First-principles data

BaCu2Te2 (space group Pnma) | r2SCAN+D4 | calculated band-gap energy 0.79 eV